{"compound": "La3Fe2N6", "space_group": "I4/mmm", "method": "PET-OMat-S (machine-learned potential)", "G_VRH [GPa]": 73.23, "isotropic Young's modulus in the Voigt–Reuss–Hill (VRH) scheme [GPa]": 187.5, "elastic modulus C11 [GPa]": 227.6, "elastic modulus C12 [GPa]": 115.6, "elastic modulus C13 [GPa]": 79.07, "elastic modulus C33 [GPa]": 275.8}
{"compound": "ordered W1.5Mo1.5Pt", "space_group": "No. 115", "system": "(001) plane strained biaxially by +2.4%, remaining dimensions unchanged", "method": "optPBE-vdW", "near-Fermi-level density of states (DOS, window half-width ≈ 0.2 eV) [states/eV per atom]": 0.908, "strain energy Es [meV per atom]": 30.98, "mean in-plane stress σ∥ (positive = tensile) [GPa]": 12.52}